Simulation summary

Calculations on InGa6As5Sb2 [Imm2] (+2% biaxial strain in the (001) plane) with r2SCAN+SOC yield a calculated band gap of 0.00 eV.
With HSE06 hybrid DFT, we obtain for Zr₂AuGa [Pmm2] a calculated band gap of 0.00 eV.
Calculations on Cd₂Mg₂ZnSe₅ [R3m] with HSE06 hybrid DFT yield a calculated band gap of 2.02 eV.
Calculations on Ca₂AgIn [Fm-3m] with OFR2 yield a calculated band gap of 0.00 eV.
With HSE06 hybrid DFT, we obtain for TiCu3 [Pm-3m] a calculated band gap of 0.00 eV.
Calculations on Hg₃BeSeTe₃ [Pmm2] with GGA-PBEsol yield a calculated band gap of 0.00 eV.
With HSE06 hybrid DFT, we obtain for Ga₆P₂AsSb₃ [P3m1] (uniaxially strained by +3.6% along [0001], zero transverse strain) a calculated band gap of 0.00 eV.
Calculations on TeAsCl [P6₃mc] (uniaxial strain ∥ [1-100]: +2.4%) with LDA+SOC yield a calculated band gap of 0.74 eV.
Calculations on Lu₃CuO₆ [P-1] (uniaxially strained by +3% along [100], zero transverse strain) with r2SCAN+D4 yield a calculated band gap of 0.63 eV.
Calculations on Cd₄Mg₂STe₅ [P3m1] with DD-RSH-CAM yield a calculated band gap of 2.02 eV.
With r2SCANh, we obtain for beryllium telluride [R-3m] a calculated band gap of 2.66 eV. Experiment gives BeTe (zinc blende, F-43m) a band gap of 2.8 eV (300 K, indirect, optical reflection).
Calculations on ullmannite-type IrBiTe with HSE06 hybrid DFT yield a calculated band gap of 0.98 eV.